DFT results

Formula & System & Method & Remark & Result \\
\hline
charge-compensated Sr-doped tetragonal Hf0.5Zr0.5O2 (P42/nmc) with Sr on 6.25% of cation sites and vacancies on 3.12% of O sites & stress-free, one quasi-random Hf15Zr15Sr2O62 cell & HSE06 on r2SCAN+rVV10 geometries & not checked against measurements; the tetragonal cell is distorted, and is tetragonal only on average & calculated band gap (counting any defect levels) 5.58 eV \\
tetragonal (P42/nmc) HfO2 with Al on 6.25% of the cation sites and compensating vacancies on 1.56% of the O sites & clamped to the polar phase's (001) plane at -3% biaxial strain, in its own lowest orientation, one quasi-random Hf30Al2O63 cell & HSE06 on r2SCAN+rVV10 geometries & not checked against measurements; the tetragonal cell is distorted, and is tetragonal only on average & calculated band gap (counting any defect levels) 5.84 eV \\
tetragonal (P42/nmc) Hf0.5Zr0.5O2 with S on 3.12% of the anion sites & stress-free, one quasi-random Hf16Zr16O62S2 cell & DFT-HSE06 & not checked against measurements; the tetragonal cell is distorted, and is tetragonal only on average & calculated band gap (counting any defect levels) 4.26 eV \\
Al-doped, O-deficient Pca2_1 Hf0.5Zr0.5O2 with Al on 6.25% of cation sites and O vacancies on 1.56% (charge-compensating) plus 3.12% (uncompensated) of the O sites & stress-free, one quasi-random Hf15Zr15Al2O61 cell, lowest unconstrained path found for polarization reversal in 32 formula units & HSE06 on r2SCAN+rVV10 geometries & the saddle is unconfirmed & calculated band gap (at the transition state) 1.90 eV \\
zinc-blende-type AlN alloyed with Ca and Zr at cation fractions of 12.5% and 12.5%, respectively & stress-free, one quasi-random Al36Ca6Zr6N48 cell & r2SCAN+rVV10 & the same calculation in HSE06 missed its lab check & calculated band gap (counting any defect levels) 2.08 eV \\
rs-AlN with 25 cation% Yb & stress-free, one quasi-random Al36Yb12N48 cell & HSE06 on r2SCAN+rVV10 geometries & this method missed its lab check; 4f levels left out & calculated band gap (counting any defect levels) 3.08 eV \\
antipolar orthorhombic (Pbca) Hf0.5Zr0.5O2 with Ti on 6.25% of the cation sites & clamped to the polar phase's (001) plane at -1% biaxial strain, in its own lowest orientation, one quasi-random Hf15Zr15Ti2O64 cell & HSE06 on r2SCAN+rVV10 geometries & not checked against measurements & calculated band gap (counting any defect levels) 4.70 eV \\
m-phase HfO2 (P21/c) with a cerium content of 6.25% of all cations & clamped to the polar phase's (111) plane at -1% biaxial strain, in its own lowest orientation, one quasi-random Hf30Ce2O64 cell & DFT-PBEsol & not checked against measurements; the monoclinic phase is strongly distorted & calculated band gap (counting any defect levels) 2.27 eV \\
tetragonal (P42/nmc) Hf0.5Zr0.5O2 with Si on 6.25% of the cation sites & clamped to the polar phase's (111) plane at -3% biaxial strain, in its own lowest orientation, one quasi-random Hf15Zr15Si2O64 cell & r2SCAN+rVV10 & not checked against measurements; the tetragonal cell is distorted, and is tetragonal only on average & calculated band gap (counting any defect levels) 4.62 eV \\
vacancy-compensated Zn-doped wurtzite AlN (Zn on 12.5% of cation sites, vacancies on 4.17% of N sites) & stress-free, one quasi-random Al42Zn6N46 cell, lowest unconstrained path found for polarization reversal in 48 formula units & HSE06 on r2SCAN+rVV10 geometries & - & calculated band gap (at the transition state) 2.03 eV \\
anatase polymorph of TiO2 with substitution of 1 Ti by Nd and 1 O by F in every 8 formula units & lowest arrangement found, stress-free, space group Cm & r2SCAN+rVV10 & not checked against measurements; its symmetry isn't settled; 4f levels left out & calculated band gap 2.58 eV \\
perovskite CaTiO3 & (111) film at -2% biaxial strain, space group P21/c & HSE06 on r2SCAN+rVV10 geometries & not checked against measurements & calculated band gap 3.96 eV \\
Lu-doped polar orthorhombic Hf0.5Zr0.5O2 (Pca2₁) with Lu on 18.8% of cation sites and charge-compensating vacancies on 4.69% of O sites & stress-free, one quasi-random Hf13Zr13Lu6O61 cell & r2SCAN+rVV10 & not checked against measurements; the polar phase is strongly distorted & calculated band gap (counting any defect levels) 3.73 eV \\
rs-Al0.83Sc0.17N with 2.08 cation% Lu & stress-free, one quasi-random Al39Sc8LuN48 cell & DFT-r2SCAN & the same calculation in HSE06 missed its lab check & calculated band gap (counting any defect levels) 2.27 eV \\
AlN:Sc (16.7 cat%), layered hexagonal structure with the layers fixed flat & clamped to the wurtzite phase's (0001) plane at +1% biaxial strain, one quasi-random Al40Sc8N48 cell & HSE06 on r2SCAN+rVV10 geometries & this method missed its lab check & calculated band gap (counting any defect levels) 3.21 eV \\
Sc-doped wurtzite GaN with Sc on 33.3% of cation sites & (0001) film at +1% biaxial strain, one quasi-random Ga32Sc16N48 cell & r2SCAN+rVV10 & the same calculation in HSE06 missed its lab check & calculated band gap (counting any defect levels) 2.78 eV \\